* Mo₃Al [#223], Re solute, chemical-potential range limited by precipitation of the pure elements or by vacancies forming spontaneously, without other compounds as competing phases: r2SCAN (remark: this method missed its lab check; this route is in doubt) Mo-rich equilibrium activation enthalpy of diffusion via V_Mo, with its most stable site as the zero of energy 6.77 eV, equilibrium activation energy Q for diffusion via Mo vacancies in the Al-rich limit, measured from its lowest-energy site 6.43 eV
* SnO₂ (stannic oxide) [#136], rutile-type, [001] shear of (010) planes, otherwise stress-free: r2SCAN ε⊥ (normal to the slip plane) at shear strain γ = 42% 3.0 %, ε⊥ (normal to the slip plane) at shear strain γ = 43.8% 3.3 %, ε⊥ (normal to the slip plane) at shear strain γ = 45.5% 3.7 %, ε⊥ (normal to the slip plane) at shear strain γ = 47.2% 4.2 %, ε⊥ (normal to the slip plane) at shear strain γ = 49% 4.9 %